{"formula": "InAl5N6", "sg": "Cm", "case": "Mg substituting for Al (site 5 of 5), 1 in 15", "xc": "GGA-PBE", "energy of substitution [eV]": 2.83}
{"formula": "hexagonal La2O3(0001)", "case": "12.1-Å-thick slab", "xc": "LDA", "remark": "doubtful: it includes the strain energy of another functional's geometry", "specific surface energy [J/m2]": 0.94}
{"formula": "Al2Cu", "sg": "P-3m1, No. 164", "case": "substitutional zinc impurity at the aluminum site, substituted fraction x = 1/18", "xc": "MACE-MPA-0 (machine-learned potential)", "energy of substitution [eV]": 0.11}
{"formula": "Nb3VN4", "sg": "P-6m2", "xc": "WC", "average DOS within approximately ±0.4 eV of the Fermi level [states/eV per atom]": 0.292}
{"formula": "MgPbCSe(11-20)", "sg": "R3m, No. 160", "case": "5.9-Å-thick slab", "xc": "GGA-PBE", "remark": "doubtful: the cells may differ in a second way, such as a distortion that only some of them made, so their differences needn't come from the stated change", "computed VBM–CBM gap [eV]": 0.49}
{"formula": "Ga2BSbP2", "sg": "P1, No. 1", "xc": "r²SCAN", "electron band mass [mₑ]": 0.27}
{"formula": "fcc Ca", "sg": "Fm-3m", "xc": "r²SCAN", "average DOS within approximately ±0.4 eV of the Fermi level [states/eV per atom]": 1.059}
{"formula": "Sn3Ge2Si", "sg": "P3m1, No. 156", "xc": "SevenNet-l3i5 (machine-learned potential)", "remark": "without LO-TO splitting", "highest-frequency Γ mode without LO–TO splitting [1/cm]": 309}